[rev-vdW-DF2] Hf-Zr-Pd compound HfZr3Pd2 [P4mm]: electronic density of states near the Fermi level (within about 0.2 eV) = 0.696 states/eV per atom
[r²SCAN+rVV10] Mg-Sc-Ir-Pt compound MgScIrPt [F-43m] (remark: doubtful): electronic density of states near the Fermi level (within about 0.2 eV) = 0.287 states/eV per atom
[DFT (PBEsol)] SrMo2Si2C [P4/mmm]: electronic density of states near the Fermi level (within about 0.2 eV) = 0.487 states/eV per atom, modulus of rigidity (Hill average) = 103.3 GPa, modulus of elasticity (Hill average) = 253.7 GPa, C11 = 382.3 GPa, C12 = 79.00 GPa, C13 = 70.64 GPa
[vdW-DF] Nb-Mo-Rh-Al compound NbMoRhAl5 [Pmm2]: electronic density of states near the Fermi level (within about 0.2 eV) = 0.561 states/eV per atom
[r2SCAN meta-GGA] TaMoSi [Cmcm]: electronic density of states near the Fermi level (within about 0.2 eV) = 0.467 states/eV per atom, direction-averaged ω_p = 4.613 eV, direction-averaged ρλ = 12.89 10⁻¹⁶ Ω m²
[r²SCAN+SOC] Ta2V2CN [P-3m1]: electronic density of states near the Fermi level (within about 0.2 eV) = 0.447 states/eV per atom
[DFT (PBEsol)] Ga3AlAs3N [Pmm2]: electronic density of states near the Fermi level (within about 0.2 eV) = 0.044 states/eV per atom
[r2SCAN meta-GGA] Mg-Y-Cu compound Mg3YCu4 [P4/mmm]: electronic density of states near the Fermi level (within about 0.2 eV) = 0.456 states/eV per atom